Calculated properties

With PET-OMAD-S (machine-learned potential), we obtain for ZrRu2Ge (space group P4/mmm) a bulk elastic modulus of 209 GPa.

With SevenNet-0 (machine-learned potential), we obtain for Rb2PdF3Br (space group Amm2) a bulk elastic modulus of 17 GPa.

Calculations on TiTeH2 (space group R-3m) with rVV10 yield a bulk elastic modulus of 51 GPa.

With PET-OMAD-S (machine-learned potential), we obtain for CsRbTe (space group F-43m) a bulk elastic modulus of 12 GPa.

Calculations on HgInAlTe4 (space group I-4) with DFT-PBEsol yield a bulk elastic modulus of 28 GPa.

Calculations on FeSnSi (space group I4/mmm) with hybrid DFT (HSE06) (remark: doubtful) yield a bulk elastic modulus of 91 GPa.

With DFT-PBEsol, we obtain for ordered Sr0.5Ca0.5TiN2 (space group P4mm) a bulk elastic modulus of 137 GPa.

With DFT-PBEsol, we obtain for ZrGe2N4 (space group R3m) a bulk elastic modulus of 187 GPa.

Calculations on Mg3Ti2 (space group R-3m) with DFT-PBEsol yield a bulk elastic modulus of 61 GPa.

Calculations on InGaAlP3 (space group Pmm2) with GFN1-xTB (tight binding) yield a bulk elastic modulus of 72 GPa.

Calculations on ordered In0.5Al0.5P0.5Sb0.5 (space group P2221) with MACE-MPA-0 (machine-learned potential) yield a bulk elastic modulus of 59 GPa.

Calculations on TaNi2Si2 (space group I4/mmm) with DFT-PBEsol yield a bulk elastic modulus of 218 GPa.

With DFT (r2SCAN), we obtain for CaMgTl2Br3Cl3 (space group P1) (remark: doubtful) a bulk elastic modulus of 30 GPa.

Calculations on MgScZr (space group P3m1) with hybrid DFT (HSE06) yield a bulk elastic modulus of 59 GPa.

Calculations on Ba2SiS4 (barium thiosilicate) (space group P21/m) with DFT-PBEsol yield a bulk elastic modulus of 33 GPa.

Calculations on Na2LiTaO4 (space group Cm) with DFT-PBEsol yield a bulk elastic modulus of 62 GPa.

With DFT-PBEsol, we obtain for MgLuAlO4 (space group Imma) a bulk elastic modulus of 150 GPa.

Calculations on MgZrPdAg (space group F-43m) with hybrid DFT (HSE06) yield a bulk elastic modulus of 111 GPa.

Calculations on VHf2MoC4 (space group Pmmm) with DFT-PBEsol yield a bulk elastic modulus of 282 GPa.

Calculations on In7NP6 (space group I-4m2) with GFN1-xTB (tight binding) yield a bulk elastic modulus of 67 GPa.

Calculations on MgSc4Zr (space group P4/mmm) with DFT-PBEsol yield a bulk elastic modulus of 59 GPa.

Calculations on CoNiCd2 (space group P4/mmm) with DFT-PBEsol yield a bulk elastic modulus of 130 GPa.

Calculations on RaPdO3 (space group P63mc) with PET-MAD-S 1.6 (machine-learned potential) yield a bulk elastic modulus of 74 GPa.

With PBEsol0, we obtain for Cd2BN2Cl (space group C2/c) a bulk elastic modulus of 68 GPa.

With DFT-PBEsol, we obtain for Co2RhNi3Mg6 (space group Immm) a bulk elastic modulus of 106 GPa.

Calculations on LaPt3P (space group P4mm) with DFT-PBEsol yield a bulk elastic modulus of 177 GPa.

With PET-MAD-S 1.6 (machine-learned potential), we obtain for ordered Cd0.75Hg0.25Se0.25S0.5Te0.25 (space group Cm) a bulk elastic modulus of 48 GPa.

Calculations on GeSi4C (space group Cm) with hybrid DFT (HSE06) yield a bulk elastic modulus of 118 GPa.

With PET-MAD-S 1.6 (machine-learned potential), we obtain for Zr2Bi (space group I4/mmm) a bulk elastic modulus of 89 GPa.

Calculations on MgHg3S4 (space group P3m1) with PET-OMat-S (machine-learned potential) yield a bulk elastic modulus of 50 GPa.

Calculations on Ti4NbMo3N4 (space group I4mm) with SevenNet-l3i5 (machine-learned potential) yield a bulk elastic modulus of 278 GPa.

Calculations on ZnGa2STeSe2 (space group P1) with DFT-PBEsol yield a bulk elastic modulus of 41 GPa.